Calculated properties

Rb2PuBr6 in P4/mnc, tetragonal
functional: r2SCAN+rVV10
site moments (Pu): 4.00 μB